We ran hybrid DFT (HSE06) on Rb2HgPo [Fm-3m] and found that its theoretical direct band gap is 2.29 eV, its theoretical fundamental gap including spin–orbit effects is 1.67 eV and its theoretical lowest direct bandgap including spin-orbit interaction is 1.67 eV.
We ran DFT (r2SCAN) on Nb12IrSn3 [Pmmm] and found that its Nb 4d PDOS at E_F (states/eV/Nb atom) is 0.93, its Ir 5d PDOS at E_F (states/eV/Ir atom) is 0.41, its Sn 5s PDOS at E_F (states/eV/Sn atom) is 0.019 and its Sn 5p PDOS at E_F (states/eV/Sn atom) is 0.17.